Formula	Space group	Case	Theory	Remark	Energy of substitution [eV]
CoTeS	-	B incorporated on the S sublattice in a sheet, 1 out of 12	PET-OMat-S (machine-learned potential)	-	2.0
Mg<sub>2</sub>Ga	P-62m	Ca incorporated on the Mg sublattice (13-fold site), 1 out of 18	r²SCAN	-	-0.7
LaYb3S6	P21/m	As substituting for S (site 1 of 6), 1 in 24	GGA-PBEsol	-	0.1
TaNb4Cu4Si4	I4/m	Zn substituting for Cu, 1 in 8	SevenNet-l3i5 (machine-learned potential)	-	0.1
fergusonite LaNbO<sub>4</sub>	-	Ba incorporated on the La sublattice, 1 out of 4	GGA-PBEsol	-	4.5
ordered Sc<sub>4.5</sub>In<sub>1.5</sub>N	P-3m1	Pb incorporated on the In sublattice (site 2 of 2), 1 out of 6	r²SCAN	-	0.2
LaTaN<sub>2</sub>O	Pmc2<sub>1</sub>	Lu incorporated on the La sublattice (8-fold site), 1 out of 8	MACE-MPA-0+D3(BJ) (machine-learned potential)	doubtful	0.4
Ta2W5	R-3m	Hf substituting for W (next to 4 Ta and 4 W), 1 in 20	OFR2	doubtful: it includes the strain energy of another functional's geometry	0.7
Rb<sub>2</sub>TeO<sub>2</sub>F<sub>4</sub>	I4/m	Ba incorporated on the Rb sublattice, 1 out of 8	r2SCAN+D3(BJ)-ATM	-	-1.4
Co2B	I4/mcm	Ta substituting for Co, 1 in 16	r²SCAN	-	0.2
ordered YTa<sub>0.5</sub>Nb<sub>0.5</sub>O<sub>4</sub>	Cm	Mo incorporated on the Ta sublattice, 1 out of 4	r²SCAN	-	4.1
Mg<sub>2</sub>Rh	P-62m	In incorporated on the Mg sublattice (12-fold site), 1 out of 18	HSE	-	-0.1
Mg<sub>3</sub>HgZn<sub>2</sub>S<sub>6</sub>	Cm	Au incorporated on the Mg sublattice (site 2 of 3), 1 out of 9	GGA-PBEsol	-	4.1
CaLaPt<sub>4</sub>In<sub>2</sub>	P-6m2	Ag incorporated on the Pt sublattice (next to 3 Ca, 3 In, 1 La and 4 Pt), 1 out of 16	r²SCAN	doubtful	1.0
Co<sub>5</sub>Ni<sub>2</sub>Ge<sub>4</sub>	P3m1	Pt incorporated on the Co sublattice (next to 7 Co, 6 Ge and 1 Ni), 1 out of 15	optPBE-vdW	doubtful: it includes the strain energy of another functional's geometry	0.0
L12 TaIr<sub>3</sub>	-	Fe incorporated on the Ir sublattice, 1 out of 24	GGA-PBEsol	-	0.8
ordered W<sub>0.5</sub>Mo<sub>0.5</sub>SSe	-	As incorporated on the S sublattice (next to 2 Mo and 1 W) in a sheet, 1 out of 12	r2SCAN+rVV10	doubtful: the cell isn't fully relaxed	2.4
SrAlNbO<sub>5</sub>	C2/c	Ta incorporated on the Nb sublattice, 1 out of 4	MACE-MPA-0 (machine-learned potential)	-	-1.3
CaOF	C2/m	N substituting for O, 1 in 8	rMS-RPBEl	doubtful: it includes the strain energy of another functional's geometry	3.1
Heusler HfNi2Al	Fm-3m	Ga substituting for Hf, 1 in 8	GGA-PBEsol	-	0.9
Cd<sub>2</sub>Hg<sub>4</sub>Se<sub>3</sub>Te<sub>3</sub>	Cm	In incorporated on the Hg sublattice (next to 2 Se and 2 Te), 1 out of 12	r2SCAN+SOC	doubtful: it includes the strain energy of another functional's geometry	-0.3
ordered Mg<sub>0.5</sub>Cd<sub>0.5</sub>S<sub>0.75</sub>Se<sub>0.25</sub>	P3m1	Hg incorporated on the Cd sublattice (next to 1 S and 3 Se), 1 out of 8	HSE	doubtful: it includes the strain energy of another functional's geometry	1.0
Sc<sub>3</sub>Rh<sub>2</sub>In<sub>3</sub>	P-62m	Ru incorporated on the Rh sublattice, 1 out of 6	LDA	doubtful: it includes the strain energy of another functional's geometry	1.1
Na<sub>2</sub>LiAu<sub>3</sub>	P6<sub>3</sub>/mmc	Mg incorporated on the Na sublattice, 1 out of 12	PET-OMAD-S (machine-learned potential)	-	-0.2
CaPt<sub>5</sub>Sb	P-1	In incorporated on the Sb sublattice, 1 out of 6	SevenNet-l3i5 (machine-learned potential)	-	0.1
ordered CuBS<sub>1.5</sub>Se<sub>0.5</sub>	C2	P incorporated on the S sublattice (site 2 of 2), 1 out of 12	HSE	-	1.3
Sc<sub>5</sub>CCl<sub>8</sub>	C2/m	I incorporated on the Cl sublattice (site 2 of 4), 1 out of 16	mBEEF	doubtful: it includes the strain energy of another functional's geometry	1.7
eitelite Na<sub>2</sub>MgC<sub>2</sub>O<sub>6</sub>	-	Ga incorporated on the C sublattice, 1 out of 8	r²SCAN	-	3.3
CaMgCu	Pbcm	In incorporated on the Mg sublattice, 1 out of 8	LDA	doubtful: it includes the strain energy of another functional's geometry	-0.8
alpha-As<sub>2</sub>Te<sub>3</sub>	-	Pt incorporated on the As sublattice (6-fold site), 1 out of 12	optB88-vdW	doubtful: it includes the strain energy of another functional's geometry	-0.4
Pd<sub>3</sub>Au<sub>12</sub>In	P4/mmm	Ni incorporated on the Pd sublattice (site 1 of 2), 1 out of 6	r²SCAN	-	0.9
Mn<sub>2</sub>CoAl	F-43m	Sb incorporated on the Al sublattice, 1 out of 8	GGA-PBEsol	doubtful	1.3